Computed values

With r2SCAN+rVV10 with HSE06 band edges, we obtain for 1L HfSe2/NiTe2 (remark: this method failed a lab check: a barrier's change between two contacts, against spectra) an n-type Schottky barrier height of 0.247 eV and a p-type Schottky barrier height of 0.889 eV. With r2SCAN+rVV10, we obtain for Cmcm VB(001) covered by Fm-3m PtSn2(111) a work of separation per unit area of 2.35 J m⁻², a shortest film–substrate distance of 2.29 angstrom and a contact potential difference (CPD) of 0.265 eV. With r2SCAN+rVV10 with HSE06 band edges, we obtain for Pm-3m HfRu(111) on a P63/mmc BaAgP(0001) substrate (remark: this method failed a lab check: a barrier's change between two metals on one substrate) an n-type Schottky barrier height of 0.529 eV and a p-type Schottky barrier height of 0.205 eV. Calculations on I4/mmm CaO2(001) on F-43m CdS(110) with r2SCAN+rVV10 with HSE06 band edges yield a valence band offset ΔEv (positive if lower in CdS) of -0.269 eV and a conduction band offset ΔEc (positive if lower in CdS) of 2.73 eV. With r2SCAN+rVV10, we obtain for I-42d ZnGeP2(101) covered by Fm-3m Al(110) (remark: this method failed a lab check: work of separation) a work of separation per unit area of 1.31 J m⁻². Calculations on CoSi on InAlP2(001) with r2SCAN with HSE06 band edges (remark: this method failed a lab check: a barrier's change between two contacts on one III–V crystal; this method failed a lab check: a barrier's change between two nitrides or other such compounds on Si or Ge) yield an n-type Schottky barrier height of 1.24 eV and a p-type Schottky barrier height of 0.990 eV. Calculations on Pb(001) in contact with lithium niobate-type LiNbO3(11−20) with r2SCAN+rVV10 with HSE06 band edges yield an n-type Schottky barrier height of 0.677 eV. Calculations on a Pn-3m Ag2O(100)/P63/mmc InSe(0001) heterostructure with r2SCAN+rVV10 with HSE06 band edges yield a valence band offset ΔEv (positive if lower in InSe) of 0.631 eV and a conduction band offset ΔEc (positive if lower in InSe) of 0.540 eV. Calculations on β-AlGa0.5In0.5O3/β-Ga2O3, (−201) orientation, at the in-plane lattice constant of β-Ga2O3 with a dielectric-dependent hybrid + SOC (remark: this method failed a lab check: barrier for holes) yield a valence band offset ΔEv (positive if lower in β-Ga2O3) of 0.217 eV. With r2SCAN+rVV10, we obtain for P63/mmc Mg(0001) on I-42d ZnGeP2(101) (remark: this method failed a lab check: work of separation) a work of separation per unit area of 1.33 J m⁻². With r2SCAN+rVV10, we obtain for Rh(111) in contact with zircon-type YVO4(100) an interfacial separation of 1.95 angstrom. Calculations on Im-3m Nb(110) on an I4mm BaSrTi2O6(100) [perovskite (110)] substrate with r2SCAN+rVV10 with HSE06 band edges (remark: this method failed a lab check: a barrier's change between two metals on one substrate) yield an n-type Schottky barrier height of 0.0731 eV and a p-type Schottky barrier height of 3.23 eV.